With WC, we obtain for a CsK4(010) slab (C2/m) (14.7 Å thick film) (remark: doubtful) a total DOS at the Fermi energy of 0.596 states/eV per atom.

With r²SCAN, we obtain for a Mn3Pt(0001) slab (P6_3/mmc) (7.9 Å thick film) (remark: doubtful) a total DOS at the Fermi energy of 0.581 states/eV per atom.

Calculations on Rh with GGA-PBE yield a total DOS at the Fermi energy of 1.361 states/eV per atom and an avg. Fermi velocity v_F of 5.900 10⁵ m/s.

With r²SCAN, we obtain for a (11-20) surface slab of C2NbSi (slab thickness of about 8 Å) a total DOS at the Fermi energy of 0.271 states/eV per atom.

Calculations on Ru2ScTa (Fm-3m) with DFT-LDA yield a total DOS at the Fermi energy of 0.115 states/eV per atom.

With DFT-LDA, we obtain for a MnP-type NiSi(100) slab (Pnma) (10.2 Å thick film) a total DOS at the Fermi energy of 0.494 states/eV per atom.

Calculations on an Al2GaPtRu2(100) slab (Cmmm) (4.2 Å thick film) with GGA-PBEsol (remark: doubtful) yield a total DOS at the Fermi energy of 0.980 states/eV per atom.

With GGA-PBEsol, we obtain for a Si2Ti(010) slab (Immm) (8.5 Å thick film) a total DOS at the Fermi energy of 0.349 states/eV per atom.

With r2SCAN+D3(BJ)-ATM+SOC, we obtain for an isolated sheet of Se2Ta (P6_3/mmc) (1 ML) a total DOS at the Fermi energy of 0.742 states/eV per atom.

With PBE+D3(BJ), we obtain for a sheet of TiSnS2Se2 (Cm) (3 layers) a total DOS at the Fermi energy of 0.203 states/eV per atom.

With PBE+D3(BJ), we obtain for CdIn3 (P6_3/mmc) (remark: doubtful) a total DOS at the Fermi energy of 0.435 states/eV per atom.

Calculations on the (11-20) surface of WC-type MoN (P-6m2) (10.0 Å film) with GGA-PBEsol yield a total DOS at the Fermi energy of 0.495 states/eV per atom.

Calculations on a Si2Ta(001) slab (I4/mmm) (4.1 Å thick film) with BLYP yield a total DOS at the Fermi energy of 0.726 states/eV per atom.

With revPBE, we obtain for a sheet of Sn3SiGeC3 (P3m1) (1 layer) a total DOS at the Fermi energy of 0.196 states/eV per atom.

Calculations on a CoFe2Mn(110) slab (P4/mmm) (7.8 Å thick film) with GGA-PBEsol yield a total DOS at the Fermi energy of 1.206 states/eV per atom, a spin polarization ratio near the Fermi energy of 20.30 % and a highest spin moment of any atom of 2.669 μ_B.

Experimentally, FeNi3 (Pm-3m) has an ordered moment of 2.99 μB (Cu3Au type, for Fe, ordered state). With DFT-LDA, we obtain for L12 FeNi3 (Pm-3m) a total DOS at the Fermi energy of 0.772 states/eV per atom, an avg. Fermi velocity v_F of 2.914 10⁵ m/s, a spin polarization ratio near the Fermi energy of -61.08 % and a highest spin moment of any atom of 2.976 μ_B.

With GGA-PBEsol, we obtain for CGe3 (R3m) a total DOS at the Fermi energy of 0.141 states/eV per atom.

With LDA (VWN), we obtain for fluorite-type CoSi2 (Fm-3m) a total DOS at the Fermi energy of 0.350 states/eV per atom and an avg. Fermi velocity v_F of 7.459 10⁵ m/s.

With GGA-PBEsol, we obtain for γ-TiCu (P4/nmm) a total DOS at the Fermi energy of 0.619 states/eV per atom and an avg. Fermi velocity v_F of 3.908 10⁵ m/s.

With GGA-PBE, we obtain for a (001) surface slab of Al2Ti (~12 Å thick, outermost Al replaced by Ge) a total DOS at the Fermi energy of 0.561 states/eV per atom.

Calculations on NiS (Fm-3m) with GGA-PBE yield a total DOS at the Fermi energy of 0.703 states/eV per atom and an avg. Fermi velocity v_F of 6.584 10⁵ m/s.

With DFT-LDA, we obtain for an isolated sheet of MoTe4W (Pmn2_1) (4 layers thick) a total DOS at the Fermi energy of 0.238 states/eV per atom.

Calculations on a NbSb2Ta(100) slab (Imm2) (3.7 Å thick film) with DFT-LDA yield a total DOS at the Fermi energy of 1.444 states/eV per atom.

Calculations on a sheet of TlGaTeS (R3m) (1 layer) with DFT-LDA yield a total DOS at the Fermi energy of 0.268 states/eV per atom.